{"formula": "B₂Ba₂O₆Sr", "sg": "R-3m", "xc": "DD-RSH-CAM", "calculated electronic band gap [eV]": 6.97}
{"formula": "nickel zinc germanide Ni₃Zn₃Ge", "sg": "R-3m", "xc": "PBEsol", "remark": "doubtful", "N(E) within ~0.2 eV of EF [states/eV per atom]": 0.497}
{"formula": "lithium calcium nitride Li₄CaN₂", "sg": "I4₁/amd", "xc": "PBEsol", "volume per atom [Å^3/atom]": 12.6}
{"formula": "intermetallic W₃Zn₂CdIn₆", "sg": "Fmmm", "case": "lattice fixed to that of W₃Zn₂CdAl₆", "xc": "r²SCAN", "average nearest-neighbor distance [Å]": 2.674, "average In-site bond length (12 nearest neighbors) [Å]": 2.781}
{"formula": "tungsten titanium molybdenum selenide W₂TiMoSe₈", "sg": "Pmm2", "case": "[010], [100] shear strain component = +2.25%", "xc": "HSEsol+SOC", "calculated electronic band gap [eV]": 0.00}
{"formula": "AsBa₂O₆Ta", "sg": "Fm-3m", "xc": "HSEsol+SOC", "calculated Eg^dir [eV]": 3.195}
{"formula": "rubidium cesium technetium oxide Rb₂CsTcO₄", "sg": "I-4", "xc": "HSE06", "conduction-band effective mass [m_0]": 1.41}
{"formula": "MgTiIrIn", "sg": "F-43m", "xc": "LDA", "volume per atom [Å^3/atom]": 15.9}